Calculated properties

Compound	Space group	System	Method	Remark	Result
beta-Si3N4	P63/m	vacancy of N next to a vacancy of Si, on the N site with 3 Si neighbours at a mean 1.73 Å, net spin 1 μB at charge 0 and 0 μB at charge -1, in a metastable form at charge -1	HSE06	such energies were too low in their lab check	vertical emission energy if radiative (electron capture at charge 0) 3.19 eV; vertical photoionization energy (electron release from charge -1) 4.82 eV; vertical emission energy if radiative (hole capture at charge -1) 0.95 eV; vertical photoionization energy (hole release from charge 0) 2.58 eV
baddeleyite-type HfO2	-	vanadium dopant on a Hf site, spin-polarized, total moment 1 μB at charge state +2 and 0 μB at charge state +1	DD-r2SCAN	the same atoms are lower as another defect; such values missed their lab check	vertical emission energy if radiative (electron capture at charge +2) 4.43 eV
4H-SiC	P63mc	interstitial Ta, net spin 1 μB at charge 0 and 0 μB at charge -1	HISS	such values missed their lab check	vertical emission energy if radiative (electron capture at charge 0) 0.06 eV; vertical photoionization energy (electron release from charge -1) 0.94 eV; vertical emission energy if radiative (hole capture at charge -1) 2.74 eV; vertical photoionization energy (hole release from charge 0) 3.62 eV
diamond cubic Si	Fd-3m	Bi on Si's site next to a vacancy of Si, net spin 1 μB at charge 0 and 2 μB at charge -1	HSE06	the spin is unsure; may be a broken-symmetry spin state; such energies were too low in their lab check	vertical emission energy if radiative (electron capture at charge 0) 0.28 eV; vertical photoionization energy (electron release from charge -1) 0.49 eV; vertical emission energy if radiative (hole capture at charge -1) 0.65 eV; vertical photoionization energy (hole release from charge 0) 0.85 eV
monoclinic ZrO2	#14	Cr dopant on a Zr site (Cr_Zr), spin-polarized, total moment 1 μB at charge state +1 and 2 μB at charge state 0	r2SCAN	such energies were too low in their lab check	vertical emission energy if radiative (electron capture at charge +1) 2.43 eV
GaN	-	W in an interstitial position (W_i), spin-polarized, total moment 1 μB at charge state +1 and 0 μB at charge state 0	HISS	the same atoms are lower as another defect; such values missed their lab check	vertical emission energy if radiative (electron capture at charge +1) 0.30 eV; vertical photoionization energy (electron release from charge 0) 1.39 eV; vertical emission energy if radiative (hole capture at charge 0) 2.67 eV; vertical photoionization energy (hole release from charge +1) 3.76 eV